Calculated properties

* Y2CoO4 [I4/mmm]: MACE-MPA-0 (machine-learned potential) elastic constant C11 247.9 GPa, elastic constant C12 79.82 GPa, elastic constant C13 112.7 GPa, elastic constant C33 285.8 GPa, elastic constant C44 -288.0 GPa
* In2Ga3Al3N8 [Pm]: MACE-MPA-0 (machine-learned potential) shear modulus (Hill average) 86.88 GPa, Young's modulus (Hill average) 220.2 GPa